First-principles data

HSE06 ΔSCF on r²SCAN+rVV10 geometries predicts that a Sb atom (in Br2Sb; bonded to 2 Br, and to O of the surface) of the adsorbed product of the step O-H* + SbBr3 → O-SbBr2* + HBr on SiO₂(101) (α-cristobalite, single SiOH: 4.9 nm⁻²) (0.61 nm⁻² coverage) (remark: not checked against measurements; the product may have lower forms; less sure, as electrons probably drifted into a level that the hole pulls down) has a Sb 3d5/2 chemical shift referenced to the antimony atom bonded to 3 Br in the free SbBr₃ molecule of -0.70 eV.